(100) AlZnPd4 surface (space group No. 31), thickness t = 6.1 Å; PBE; D(E) averaged from about 0.2 eV below to about 0.2 eV above EF: 0.434 states/eV per atom
Sr2PH (space group P3m1), (11-20) surface, 8.8 Å film; r2SCAN+D3(BJ); calculated minimum vertical band gap: 1.629 eV
Nb2AsP (space group Imm2), (010) surface, 5.1 Å film; r2SCAN+D3(BJ)-ATM; surface formation energy: 2.92 J m⁻²
NbVO4 (space group No. 44), neutral O-site vacancy (v(O)) (next to 1 Nb and 2 V), supercell of 24 atoms; HSEsol; cell spin magnetic moment: 8 μ_B; largest atomic spin magnetic moment: 1.354 μ_B
(0001) hexagonal lithium antimonide surface (space group No. 194), thickness t = 16.7 Å; PBE0@PBE; VBM depth below vacuum: 3.80 eV [lab value: Li3Sb (α, Na3As type, P63/mmc): ionisation energy = 3.9 eV (photoemissive threshold)]
hexagonal zinc(II) selenide, Zn-site Fe (FeZn), doped with 5.56% iron and biaxially strained by +2% in the (0001) plane; HSE06; calculated energy gap between occupied and unoccupied states: 2.147 eV; cell spin magnetic moment: 4 μ_B; largest atomic spin magnetic moment: 3.547 μ_B
AlGaTe2 (space group No. 156), isolated sheet, 1L; PBE+D3; formation energy per atom: -0.31 eV atom⁻¹
body-centered cubic tungsten; PBE; D(E) averaged from about 0.4 eV below to about 0.4 eV above EF: 0.483 states/eV per atom
(110) LiPN2 surface (space group No. 122), thickness t = 9.7 Å; HSE06@PBE; calculated VBM–CBM gap: 4.41 eV
L12 Au3Pd (space group No. 221); EAM (force field); Voigt–Reuss–Hill shear modulus: 33.55 GPa; VRH Young's modulus: 94.55 GPa; enthalpy of mixing ΔH_mix with respect to pure Fm-3m gold and Fm-3m palladium: -28.46 meV/atom
Al3Ag, (100)-oriented film, slab thickness ca. 10 Å, Miller indices {111} in the underlying cubic lattice, Sn substitution at the outermost Al positions; WC; work function φ: 4.07 eV
marcasite-type ruthenium diarsenide (space group No. 58), Ru-site Ir (IrRu), 1 out of 8; PBE (remark: doubtful); cell spin magnetic moment: 0.350 μ_B; largest atomic spin magnetic moment: 0.067 μ_B